{"formula": "Ca4SnO5", "sg": "No. 79", "xc": "HSE06 hybrid DFT", "theoretical VBM–CBM gap [eV]": 2.89}
{"formula": "Sc6Si10O29", "sg": "No. 5", "xc": "HSE06 hybrid DFT", "theoretical VBM–CBM gap [eV]": 6.47}
{"formula": "Pb2TiO6", "sg": "No. 136", "xc": "r2SCAN+U", "theoretical VBM–CBM gap [eV]": 1.30}
{"formula": "CaMn3O4", "sg": "No. 221", "xc": "r2SCAN+U", "theoretical VBM–CBM gap [eV]": 2.46}